formula & space group & theory & electrons outside the atoms per formula unit \\
\hline
C2SiZr4 & Cmcm & r2SCAN meta-GGA & 0.02 \\
TaCuAl & Amm2 & r2SCAN meta-GGA & 0.10 \\
CaAuAl6 intermetallic & P4/mmm & r2SCAN meta-GGA & 0.57 \\
Ba6Ga2Bi intermetallic & Immm & r2SCAN meta-GGA & 0.23 \\
Ca13Pt2 intermetallic & P-1 & r2SCAN meta-GGA & 0.53 \\
Ti8Si (titanium silicide) & I4/mmm & r2SCAN meta-GGA & 0.07 \\
ScZr2Cu intermetallic & P4mm & r2SCAN meta-GGA & 0.11 \\
Y5Pd2Bi & I4/mcm & r2SCAN meta-GGA & 0.21 \\